[anisotropic Eliashberg theory in PBEsol] YPtP (space group P-6m2, #187): superconducting transition temperature from anisotropic Eliashberg theory = 0.8 K
[anisotropic Eliashberg theory in PBEsol] SrGa7 (space group P4/mmm, #123): superconducting transition temperature from anisotropic Eliashberg theory = 0.5 K
[anisotropic Eliashberg theory in PBEsol] Th2TlSb (space group R-3m): superconducting transition temperature from anisotropic Eliashberg theory = 0.0 K
[anisotropic Eliashberg theory in PBEsol] LaNiSi (space group I41md, #109): superconducting transition temperature from anisotropic Eliashberg theory = 3.5 K; vs experimental value: superconducting temperature = 1.23 K
[anisotropic Eliashberg theory in PBEsol] Hf2Zn (space group I4/mmm): superconducting transition temperature from anisotropic Eliashberg theory = 0.6 K
[anisotropic Eliashberg theory in PBEsol] Ta4GaC3 (space group R-3m, #166): superconducting transition temperature from anisotropic Eliashberg theory = 4.1 K
[anisotropic Eliashberg theory in PBEsol] Sc2NbMoC4 (space group R-3m, #166): superconducting transition temperature from anisotropic Eliashberg theory = 10.7 K
[anisotropic Eliashberg theory in PBEsol] ScBe (space group Pm-3m): superconducting transition temperature from anisotropic Eliashberg theory = 3.5 K
[anisotropic Eliashberg theory in PBEsol] Ti5ON4 (space group R-3m, #166): superconducting transition temperature from anisotropic Eliashberg theory = 21.2 K
[anisotropic Eliashberg theory in PBEsol] Ti3HgC (space group Pm-3m, #221): superconducting transition temperature from anisotropic Eliashberg theory = 0.0 K
[anisotropic Eliashberg theory in PBEsol] Ba5Ga (space group P4/mmm): superconducting transition temperature from anisotropic Eliashberg theory = 2.7 K
[anisotropic Eliashberg theory in PBEsol] Zr2Ge (space group I4/mcm, #140): superconducting transition temperature from anisotropic Eliashberg theory = 0.0 K
[anisotropic Eliashberg theory in PBEsol] Pt3PbP (space group P4mm, #99): superconducting transition temperature from anisotropic Eliashberg theory = 5.9 K
[anisotropic Eliashberg theory in PBEsol] Sn2AsSe (space group R-3m): superconducting transition temperature from anisotropic Eliashberg theory = 10.3 K
[anisotropic Eliashberg theory in PBEsol] PtZnGe (space group F-43m, #216): superconducting transition temperature from anisotropic Eliashberg theory = 4.9 K
[anisotropic Eliashberg theory in PBEsol] Pt2CuGa (space group P4/mmm, #123): superconducting transition temperature from anisotropic Eliashberg theory = 0.0 K